Simulation summary

O-site Cl dopant in amorphous InGaZnO (In/Ga/Zn = 1/1/2), oxygen position formerly bound to one zinc (1.97 Å) and three indium atoms (2.12, 2.17, 2.30 Å); DD-PBE0 (remark: a learned potential made the glass; not checked against measurements; one site in one model; includes a lasting rearrangement of the glass); transition level ε(+1/-1) measured down from the CBM: 0.41 eV
N_O defect in a-Ga-Zn-O (Ga/Zn = 2/1), O site, first coordination shell in the undefected structure: 2 Ga (1.84, 1.88 Å) + 1 Zn (1.96 Å); HISS (remark: a learned potential made the glass; not checked against measurements, and a related check on crystals missed; one site in one model); transition level ε(+1/-1) measured down from the CBM: 2.01 eV; transition level ε(+1/-1) measured from the VBM: 1.78 eV
an O vacancy in amorphous In-Ga-Zn oxide (In:Ga:Zn = 3:1:1), mean over 3 sites with 2 In + 1 Zn around the O site; HSE (remark: a learned potential made the glass; not checked against measurements; the RPA puts such levels lower in energy; leaves out sites that trap nothing; some of its traps are shallow in r2SCAN, and may ionise in a larger cell); transition level ε(+2/0) measured down from the CBM: -0.37 eV
O interstitial in low-density amorphous InGaZnO<sub>4</sub> (5.53 g/cm³), at a site where it rests at charge 0 as a peroxide ion, with O bonded to Zn at 1.89 Å, In at 2.10 Å, and O bonded to Ga at 1.88 Å, Zn at 2.13 Å; DD-PBE0 (remark: a learned potential made the glass; not checked against measurements, and a related check on crystals missed; a single hole may be bound too weakly; one site in one model; includes a lasting rearrangement of the glass); transition level ε(0/-1) measured down from the CBM: 0.96 eV; transition level ε(-1/-2) measured down from the CBM: 1.70 eV; transition level ε(0/-1) measured from the VBM: 2.55 eV; transition level ε(-1/-2) measured from the VBM: 1.82 eV
N_O defect in a-In-Ga-O (In/Ga = 1/2), parent site O, CN = 3: Ga (1.78 Å), In (2.05 Å), In (2.12 Å); DD-PBE0 (remark: a learned potential made the glass; not checked against measurements, and a related check on crystals missed; a single hole may be bound too weakly; one site in one model; includes a lasting rearrangement of the glass); transition level ε(+1/0) measured down from the CBM: 2.61 eV; transition level ε(+1/0) measured from the VBM: 1.24 eV
+2 charge state of the peroxide created when holes self-trap in amorphous 2:1:1 In-Ga-Zn oxide, mean of sites at the valence band edge; HSE (remark: a learned potential made the glass; not checked against measurements, and a related check on crystals missed); transition level ε(+2/0) measured down from the CBM: 1.38 eV; transition level ε(+2/0) measured from the VBM: 0.93 eV
+2 charge state of the peroxide created when holes self-trap in amorphous 1:2:1 In-Ga-Zn oxide, mean of sites at the valence band edge; r²SCAN (remark: a learned potential made the glass; not checked against measurements, and a related check on crystals missed); transition level ε(+2/0) measured down from the CBM: 1.60 eV; transition level ε(+2/0) measured from the VBM: -0.03 eV
Cl_O defect in a-In-Ga-O (In/Ga = 1/5), O site, first coordination shell in the undefected structure: 2 Ga (1.87, 1.89 Å) + 1 In (2.13 Å); r²SCAN (remark: a learned potential made the glass; not checked against measurements; one site in one model; includes a lasting rearrangement of the glass); transition level ε(+1/-1) measured down from the CBM: -0.56 eV